Calculations on LaInBr4 (R-3m) with r2SCAN+rVV10 shifted to the HSE06 gap yield a photon energy at which the direct absorption coefficient reaches 1 μm⁻¹ of 3.66 eV, a calculated absorption edge offset above Eg of 0.06 eV, a photon energy at which the direct absorption coefficient reaches 10 μm⁻¹ of 4.11 eV, a coefficient of direct absorption for 589 nm light of 0.00 per μm and an ideal PCE at 0.5 μm absorber thickness (direct transitions only) of 0.7 %.

With r2SCAN+U+rVV10 shifted to the HSE06 gap, we obtain for monoclinic Na2Co(H2P2O7)2·4H2O (P21/m, No. 11) a photon energy at which the direct absorption coefficient reaches 1 μm⁻¹ of 6.39 eV, a calculated absorption edge offset above Eg of 1.24 eV, a photon energy at which the direct absorption coefficient reaches 10 μm⁻¹ of 8.29 eV, a coefficient of direct absorption for 589 nm light of 0.00 per μm and an ideal PCE at 0.5 μm absorber thickness (direct transitions only) of 0.0 %.

Calculations on tetragonal CsRb(SeH)2 (I4/m, No. 87) with r2SCAN+rVV10 shifted to the HSE06 gap yield a photon energy at which the direct absorption coefficient reaches 1 μm⁻¹ of 4.16 eV, a calculated absorption edge offset above Eg of 0.28 eV, a photon energy at which the direct absorption coefficient reaches 10 μm⁻¹ of 4.40 eV, a coefficient of direct absorption for 589 nm light of 0.00 per μm and an ideal PCE at 0.5 μm absorber thickness (direct transitions only) of 0.0 %.

Calculations on SrCaCl2F2 (P4/nmm) with r2SCAN shifted to the HSE06 gap yield a photon energy at which the direct absorption coefficient reaches 1 μm⁻¹ of 7.72 eV, a calculated absorption edge offset above Eg of 0.77 eV, a photon energy at which the direct absorption coefficient reaches 10 μm⁻¹ of 8.22 eV, a coefficient of direct absorption for 589 nm light of 0.00 per μm and an ideal PCE at 0.5 μm absorber thickness (direct transitions only) of 0.0 %.

With r2SCAN+rVV10 shifted to the HSE06 gap, we obtain for C17H16O4S (Cc) a photon energy at which the direct absorption coefficient reaches 1 μm⁻¹ of 4.44 eV, a calculated absorption edge offset above Eg of 0.01 eV, a photon energy at which the direct absorption coefficient reaches 10 μm⁻¹ of 4.62 eV, a coefficient of direct absorption for 589 nm light of 0.00 per μm and an ideal PCE at 0.5 μm absorber thickness (direct transitions only) of 0.0 %.

Calculations on monoclinic dibismuth trimolybdenum dodecaoxide (Bi2Mo3O12) (C2/c, No. 15) with r2SCAN shifted to the HSE06 gap yield a photon energy at which the direct absorption coefficient reaches 1 μm⁻¹ of 3.78 eV, a calculated absorption edge offset above Eg of 0.04 eV, a photon energy at which the direct absorption coefficient reaches 10 μm⁻¹ of 3.97 eV, a coefficient of direct absorption for 589 nm light of 0.00 per μm and an ideal PCE at 0.5 μm absorber thickness (direct transitions only) of 0.3 %.

Calculations on orthorhombic CdH2SeBr2 (Cmc21, No. 36) with r2SCAN+rVV10 shifted to the HSE06 gap yield a photon energy at which the direct absorption coefficient reaches 1 μm⁻¹ of 4.09 eV, a calculated absorption edge offset above Eg of 0.16 eV, a photon energy at which the direct absorption coefficient reaches 10 μm⁻¹ of 4.85 eV, a coefficient of direct absorption for 589 nm light of 0.00 per μm and an ideal PCE at 0.5 μm absorber thickness (direct transitions only) of 0.0 %.

With r2SCAN+U shifted to the HSE06 gap, we obtain for Ni3OF5 (P1) a photon energy at which the direct absorption coefficient reaches 1 μm⁻¹ of 3.01 eV, a calculated absorption edge offset above Eg of 0.15 eV, a photon energy at which the direct absorption coefficient reaches 10 μm⁻¹ of 3.56 eV, a coefficient of direct absorption for 589 nm light of 0.00 per μm and an ideal PCE at 0.5 μm absorber thickness (direct transitions only) of 3.5 %.